Simulation summary

compound; space group; system; functional; remark; result
SrAl2O4; P21; (001) surface; band alignment in G0W0 (on r2SCAN's bands); "from the mean of two faces 1.4 eV apart; about 0.7 eV more on a face of like energy"; "ionisation energy of the most stable surface (G₀W₀) 8.48 eV; EA (G0W0) 1.09 eV"
Ba2MgUO6; Fm-3m; (110) surface; band alignment in G0W0 (on r2SCAN's bands); edges about 1.0 eV higher on a face of like energy; "ionisation energy of the most stable surface (G₀W₀) 7.30 eV; G0W0 electron affinity of the most stable surface 2.21 eV"